Computed values

Q: What does DD-PBE0 on HSE06 geometries give for a niobium-for-gallium substitution (Nb_{Ga}) in wurtzite gallium nitride (charge 0, spin 1, about C3v symmetry, nucleus: Ga with 4 N at 1.93 to 1.96 Å, 3.32 Å from the atom with the most spin, mean of 3 alike) (remark: the isotropic part lacks core polarization)?
A: The A_iso(⁶⁹Ga) is 37.6 MHz and the ⁶⁹Ga anisotropic hyperfine parameter b (A∥ = a + 2b) is 1.55 MHz.